Calculated properties

Task: estimate the r2SCAN result for CaAg₂CuF₆ in P2₁/c, monoclinic.
Answer: elastic constant C46 2.8 GPa

Q: What does r2SCAN give for Fe₂Co₅Si in Pbam, orthorhombic?
A: The elastic constant C44 is 135 GPa, the elastic constant C55 is 97.0 GPa and the elastic constant C66 is 29.5 GPa.

Task: estimate the r2SCAN result for NiPt₅Cu₄ in P4/mmm, tetragonal.
Answer: elastic constant C11 340 GPa, elastic constant C12 149 GPa, elastic constant C13 190 GPa, elastic constant C33 243 GPa, elastic constant C44 100 GPa and elastic constant C66 60.6 GPa

Task: estimate the r2SCAN result for Np(P₂S₆)₂ in I4₁/a, tetragonal.
Answer: elastic constant C16 -1.5 GPa

Q: What does r2SCAN give for Y3Ag5Al6 in Immm?
A: The elastic constant C44 is 52.9 GPa, the elastic constant C55 is 43.1 GPa and the elastic constant C66 is 61.3 GPa.

Q: What does r2SCAN give for Ag7Al2 in P-3m1?
A: The elastic constant C11 is 165 GPa, the elastic constant C12 is 88.8 GPa, the elastic constant C13 is 70.7 GPa, the elastic constant C33 is 181 GPa, the elastic constant C44 is 18.4 GPa and the elastic constant C14 is -25.6 GPa.

Q: What does r2SCAN+U give for MgV4O10·4H2O in P-1?
A: The elastic constant C45 is -1.9 GPa, the elastic constant C46 is -0.6 GPa and the elastic constant C56 is 7.3 GPa.

Task: estimate the r2SCAN+rVV10 result for BaGaAlS₄ in P4/nbm, tetragonal.
Answer: elastic constant C11 63.3 GPa, elastic constant C12 18.7 GPa, elastic constant C13 18.9 GPa, elastic constant C33 106 GPa, elastic constant C44 19.0 GPa and elastic constant C66 14.5 GPa

Q: What does r2SCAN give for La₆ZnGe₂S₁₄ in P3, trigonal?
A: The elastic constant C11 is 101 GPa, the elastic constant C12 is 44.1 GPa, the elastic constant C13 is 46.5 GPa, the elastic constant C33 is 94.7 GPa, the elastic constant C44 is 36.6 GPa and the elastic constant C14 is -3.4 GPa.

Task: estimate the r2SCAN result for Sr2GaTiS5 in Cmc21.
Answer: elastic constant C44 25.8 GPa, elastic constant C55 42.2 GPa and elastic constant C66 35.5 GPa

Q: What does r2SCAN+rVV10 give for K₂PS₅ in P-1, triclinic?
A: The elastic constant C11 is 34.4 GPa, the elastic constant C12 is 10.2 GPa, the elastic constant C13 is 12.7 GPa, the elastic constant C22 is 24.8 GPa, the elastic constant C23 is 14.4 GPa and the elastic constant C33 is 30.3 GPa.

Q: What does r2SCAN give for MgPd₃As in C2/m, monoclinic?
A: The elastic constant C44 is 61.4 GPa, the elastic constant C55 is 24.3 GPa, the elastic constant C66 is 58.6 GPa, the elastic constant C15 is 7.7 GPa, the elastic constant C25 is 3.3 GPa and the elastic constant C35 is -5.8 GPa.

Q: What does r2SCAN give for AgGa₅Se₈ in C2, monoclinic?
A: The elastic constant C46 is -0.2 GPa.

Q: What does r2SCAN give for Cr₂Ni₆Pt in C2/m, monoclinic?
A: The elastic constant C44 is 138 GPa, the elastic constant C55 is 87.0 GPa, the elastic constant C66 is 134 GPa, the elastic constant C15 is 36.8 GPa, the elastic constant C25 is 2.3 GPa and the elastic constant C35 is -39.1 GPa.

Task: estimate the r2SCAN result for AlH₂P₃O₁₀ in P2₁/c, monoclinic.
Answer: elastic constant C11 107 GPa, elastic constant C12 29.4 GPa, elastic constant C13 8.8 GPa, elastic constant C22 116 GPa, elastic constant C23 16.6 GPa and elastic constant C33 84.1 GPa

Task: estimate the r2SCAN result for BaSrNF in R3m, rhombohedral.
Answer: elastic constant C11 104 GPa, elastic constant C12 39.3 GPa, elastic constant C13 18.6 GPa, elastic constant C33 98.5 GPa, elastic constant C44 7.5 GPa and elastic constant C14 -2.5 GPa

Q: What does r2SCAN+rVV10 give for HoTe₂O₅Cl in P-1, triclinic?
A: The elastic constant C11 is 130 GPa, the elastic constant C12 is 31.6 GPa, the elastic constant C13 is 15.0 GPa, the elastic constant C22 is 106 GPa, the elastic constant C23 is 16.5 GPa and the elastic constant C33 is 41.5 GPa.

Task: estimate the r2SCAN result for ScMgIn in P6₃/mmc, hexagonal.
Answer: elastic constant C11 126 GPa, elastic constant C12 36.7 GPa, elastic constant C13 32.9 GPa, elastic constant C33 110 GPa and elastic constant C44 45.4 GPa

Task: estimate the r2SCAN result for Fe2P3Se in Pm.
Answer: elastic constant C46 -3.0 GPa

Q: What does r2SCAN give for ScZr2Ni4Ge2Si2 in Immm?
A: The elastic constant C44 is 100 GPa, the elastic constant C55 is 96.8 GPa and the elastic constant C66 is 117 GPa.

Q: What does r2SCAN+U+rVV10 give for Ni(N2H5)2(SO4)2 in P-1?
A: The elastic constant C45 is 1.9 GPa, the elastic constant C46 is 4.9 GPa and the elastic constant C56 is 4.1 GPa.

Task: estimate the r2SCAN result for L21 Cu₂ZnAl in Fm-3m, cubic.
Answer: elastic constant C11 158 GPa, elastic constant C12 127 GPa and elastic constant C44 115 GPa

Q: What does r2SCAN give for La₃NiGa₃Ge₂ in P-62m, hexagonal?
A: The elastic constant C11 is 88.0 GPa, the elastic constant C12 is 61.4 GPa, the elastic constant C13 is 54.1 GPa, the elastic constant C33 is 147 GPa and the elastic constant C44 is 63.4 GPa.

Q: What does r2SCAN give for Ba₅LaPt₄ in C2/m, monoclinic?
A: The elastic constant C44 is 12.3 GPa, the elastic constant C55 is 10.1 GPa, the elastic constant C66 is 12.6 GPa, the elastic constant C15 is 2.1 GPa, the elastic constant C25 is -2.3 GPa and the elastic constant C35 is -3.4 GPa.